Calculated properties

DFT (r2SCAN) predicts that a free-standing 1.33 nm thick (100) film of Rh (Fm-3m) (7 atomic layers, 300 K, current along [011]) (remark: not checked against measurements) has a Sharvin conductance per unit width with E_F shifted by -0.2 eV of 32.5 G₀/nm, a Sharvin conductance per unit width with E_F shifted by -0.1 eV of 31.3 G₀/nm, a Sharvin conductance per unit width with E_F shifted by +0.1 eV of 30.6 G₀/nm and a Sharvin conductance per unit width with E_F shifted by +0.2 eV of 31.3 G₀/nm.
RPBE on rescaled r²SCAN geometries predicts that a self-supporting film (orientation (110), thickness 0.89 nm) of Mo (Im3̄m) (4 atomic layers, 300 K, current along [1-1-1]) (remark: not checked against measurements) has a width-normalized ballistic conductance of 18.8 G₀/nm, a G_ballistic/A of 1.62 ×10¹⁵ S/m², an area-normalized ballistic conductance relative to bulk of 1.33 and a conductivity relative to bulk at the same constant relaxation time of 1.07.
RPBE on rescaled r²SCAN geometries predicts that a self-supporting film (orientation (100), thickness 0.75 nm) of RuAl (Pm3̄m) (5 atomic layers, both faces Al-terminated, 300 K, current along [011]) (remark: not checked against measurements) has a width-normalized ballistic conductance of 4.51 G₀/nm, a G_ballistic/A of 0.463 ×10¹⁵ S/m², an area-normalized ballistic conductance relative to bulk of 0.349 and a conductivity relative to bulk at the same constant relaxation time of 0.451.
PBEsol + non-self-consistent spin-orbit coupling on rescaled r²SCAN geometries gives a free-standing 0.49 nm thick (11-20) film of MoP (P-6m2) (3 atomic layers, 300 K, current along [1-100]) (remark: not checked against measurements) a Sharvin conductance per unit width with E_F shifted by -0.2 eV of 2.30 G₀/nm, a Sharvin conductance per unit width with E_F shifted by -0.1 eV of 2.01 G₀/nm, a Sharvin conductance per unit width with E_F shifted by +0.1 eV of 2.36 G₀/nm and a Sharvin conductance per unit width with E_F shifted by +0.2 eV of 2.07 G₀/nm.
DFT (r2SCAN) predicts that a self-supporting film (orientation (0001), thickness 1.07 nm) of Ru (P6₃/mmc) (5 atomic layers, 300 K, current along [1-100]) (remark: not checked against measurements) has a width-normalized ballistic conductance of 23.9 G₀/nm, a G_ballistic/A of 1.74 ×10¹⁵ S/m², an area-normalized ballistic conductance relative to bulk of 1.24 and a conductivity relative to bulk at the same constant relaxation time of 1.02.
DFT (r2SCAN) predicts that a self-supporting film (orientation (111), thickness 3.1 nm) of Cu (Fm3̄m) (15 atomic layers, 300 K, current along [10-1]) (remark: not checked against measurements) has a Sharvin conductance per unit width with E_F shifted by -0.2 eV of 45.8 G₀/nm, a Sharvin conductance per unit width with E_F shifted by -0.1 eV of 46.1 G₀/nm, a Sharvin conductance per unit width with E_F shifted by +0.1 eV of 46.8 G₀/nm and a Sharvin conductance per unit width with E_F shifted by +0.2 eV of 46.9 G₀/nm.
PBEsol on rescaled r²SCAN geometries predicts that a free-standing 2.22 nm thick (111) film of Ir (Fm-3m) (10 atomic layers, 300 K, current along [1-21]) (remark: not checked against measurements) has a Sharvin conductance per unit width with E_F shifted by -0.2 eV of 48.7 G₀/nm, a Sharvin conductance per unit width with E_F shifted by -0.1 eV of 48.4 G₀/nm, a Sharvin conductance per unit width with E_F shifted by +0.1 eV of 49.6 G₀/nm and a Sharvin conductance per unit width with E_F shifted by +0.2 eV of 46.4 G₀/nm.